First-principles data

Ca3Cu2In3 (space group C2/m) was studied in r2SCAN, where its reflectance at 450 nm equals 52 %, its reflectance at 550 nm equals 59 %, its reflectance at 633 nm equals 61 % and its reflectance at 650 nm equals 62 %. Within r2SCAN, Zn2SiAs3 (space group Imm2) is found to have a reflectance at 450 nm of 34 %, a reflectance at 550 nm of 30 %, a reflectance at 633 nm of 39 % and a reflectance at 650 nm of 40 %. Ba2AgGa4Si3 (space group P-4m2) was studied in r2SCAN, where its reflectance at 450 nm equals 56 %, its reflectance at 550 nm equals 55 %, its reflectance at 633 nm equals 59 % and its reflectance at 650 nm equals 60 %. Within r2SCAN, Sr2Cu3Ge5 (space group Ibam) is found to have a reflectance at 450 nm of 51 %, a reflectance at 550 nm of 52 %, a reflectance at 633 nm of 52 % and a reflectance at 650 nm of 53 %. Cu3AgAu4 (space group Pmma) was studied in r2SCAN, where its reflectance at 450 nm equals 54 %, its reflectance at 550 nm equals 66 %, its reflectance at 633 nm equals 71 % and its reflectance at 650 nm equals 72 %. Within r2SCAN, LaPd5In2 (space group Immm) is found to have a reflectance at 450 nm of 50 %, a reflectance at 550 nm of 52 %, a reflectance at 633 nm of 52 % and a reflectance at 650 nm of 52 %. Zr2InN (space group R-3m) was studied in r2SCAN, where its reflectance at 450 nm equals 54 %, its reflectance at 550 nm equals 56 %, its reflectance at 633 nm equals 57 % and its reflectance at 650 nm equals 57 %. Within r2SCAN, CaMgAg4Ga2 (space group R-3m) is found to have a reflectance at 450 nm of 52 %, a reflectance at 550 nm of 67 %, a reflectance at 633 nm of 72 % and a reflectance at 650 nm of 72 %.